Calculated properties

We ran rev-vdW-DF2 on one Pb atom on a substrate-free 1H-NbS₂ single layer with an isolated S vacancy in the upper atomic plane of S (adsorbed state for incidence from below) and found that its r_min(Pb–S) is 2.92 Å.